Simulation summary

Compound; Space group; System; Functional; Remark; Result
SrCaSn2O6; Fm-3m, #225; -; PBE; -; mean electron effective mass 0.19 m_e
LaSi2NbO8; I-4m2, #119; -; MACE-MPA-0 (machine-learned potential); -; formation energy -2.9 eV/atom
CdZnO2; P3m1, #156; Cu replacing Zn (CuZn), 1 in 9; PBEsol; -; "lattice constant a 3.375 Å; lattice constant c 5.591 Å; mean distance from the doped site to its 4 nearest neighbours 1.998 Å; change in volume per atom -0.096 %"
MgZn4O5; I4/mmm; (110) surface, 8.5 Å film; r²SCAN+D3(BJ)-ATM; doubtful: it includes the strain energy of another functional's geometry; surface energy 1.1 J/m2
gamma-lithium iron(III) oxide; I4_1/amd, #141; (001) surface plane, 4.2 Å film; PBE; not the ground state; "density of states within about 0.2 eV of the Fermi level 0.313 states/eV per atom; spin polarisation near the Fermi level -28.49 %; largest spin moment on one atom 3.559 μB"
Ga3PAsSb; P3m1, #156; -; MACE-MPA-0 (machine-learned potential); -; formation energy -0.3 eV/atom
Si3H; -; two-dimensional structure, with F for the outermost H; HSE06; -; ionization energy 7.2 eV
nickel bromide; R-3m, #166; two-dimensional structure, 2 layers; LDA; -; ionization energy 6.0 eV
ScInN2; P4/mmm; (110) surface, 9.2 Å film; PBE; -; "mean distance to the nearest neighbour 2.231 Å; distance between the film's outermost nuclei 7.008 Å; shortest distance between two atoms 2.152 Å"
VNbO4; Pmma, #51; -; HSE03; -; net magnetic moment 0.3 μB/atom
Ag10P2S8ICl3; Cm, #8; -; HSE06@PBE; -; theoretical band gap 2.4 eV
SnGeS4; I4_1/a, #88; -; PBE+D3(BJ); -; volume 24 Å³/atom